Calculated properties

- TaMoTe4 (P-6m2), Sb substituting for Mo, 1 in 4: WC (remark: doubtful) DOS within ~0.4 eV of E_F 0.636 states/eV per atom
- rocksalt zirconium(III) nitride(110) surface (Fm-3m), slab thickness = 8.1 Å: GGA-PBEsol DOS within ~0.2 eV of E_F 0.517 states/eV per atom